{"formula": "NaSc3Hf2N6", "sg": "P-3m1", "xc": "r2SCAN", "crystal density [g/cm³]": 6.92, "cohesive energy (E_coh) [eV atom⁻¹]": 6.48}
{"formula": "Cu2Ti5O11", "sg": "P-1", "xc": "r2SCAN+U", "crystal density [g/cm³]": 3.86, "energy relative to competing phases [meV atom⁻¹]": 66}
{"formula": "Pt14CuGe", "sg": "P2", "xc": "r2SCAN", "crystal density [g/cm³]": 19.77, "energy relative to competing phases [meV atom⁻¹]": 42, "cohesive energy (E_coh) [eV atom⁻¹]": 5.54, "DOS(EF) [per eV per atom]": 1.18}
{"formula": "Sc6TaTe7I7", "sg": "R32", "xc": "r2SCAN+D4", "crystal density [g/cm³]": 5.04, "energy relative to competing phases [meV atom⁻¹]": 113}
{"formula": "Ba5(BO3)3Br", "sg": "Pnma", "xc": "r2SCAN+rVV10", "crystal density [g/cm³]": 5.21, "energy relative to competing phases [meV atom⁻¹]": 25, "cohesive energy (E_coh) [eV atom⁻¹]": 6.20}
{"formula": "Tl4Y7UCl28", "sg": "P1", "xc": "r2SCAN+rVV10", "crystal density [g/cm³]": 4.10, "energy relative to competing phases [meV atom⁻¹]": 9, "cohesive energy (E_coh) [eV atom⁻¹]": 4.45}
{"formula": "Ca2TaSbO7", "sg": "C2/m", "xc": "r2SCAN", "crystal density [g/cm³]": 5.86, "energy relative to competing phases [meV atom⁻¹]": 18, "cohesive energy (E_coh) [eV atom⁻¹]": 5.97}
{"formula": "Sc3O", "sg": "P6_322", "xc": "r2SCAN", "crystal density [g/cm³]": 3.53, "energy relative to competing phases [meV atom⁻¹]": 33, "cohesive energy (E_coh) [eV atom⁻¹]": 5.31, "DOS(EF) [per eV per atom]": 0.91}
{"formula": "KTi4O4N2", "sg": "P2_1/m", "xc": "r2SCAN", "crystal density [g/cm³]": 3.96, "energy relative to competing phases [meV atom⁻¹]": 2, "cohesive energy (E_coh) [eV atom⁻¹]": 6.30, "DOS(EF) [per eV per atom]": 0.44}
{"formula": "Be8Ge8BiP15", "sg": "P1", "xc": "r2SCAN", "crystal density [g/cm³]": 3.82, "energy relative to competing phases [meV atom⁻¹]": 40, "cohesive energy (E_coh) [eV atom⁻¹]": 3.86}
{"formula": "L12 Pt3Cu", "sg": "Pm-3m", "xc": "r2SCAN", "crystal density [g/cm³]": 18.67, "energy relative to competing phases [meV atom⁻¹]": -17, "cohesive energy (E_coh) [eV atom⁻¹]": 5.37, "DOS(EF) [per eV per atom]": 0.79}
{"formula": "CuGe6Te7", "sg": "R-3", "xc": "r2SCAN+rVV10", "crystal density [g/cm³]": 5.82, "energy relative to competing phases [meV atom⁻¹]": 41, "cohesive energy (E_coh) [eV atom⁻¹]": 3.31, "DOS(EF) [per eV per atom]": 0.09}